Calculated properties

Compound, Space group, Case, Method, Density of states within about 0.4 eV of the Fermi level [states/eV per atom]
Zr3Nb2MoN6, "P-6m2, hexagonal", "neutral molybdenum monovacancy, supercell size: 48 atoms", r2SCAN+SOC, 0.407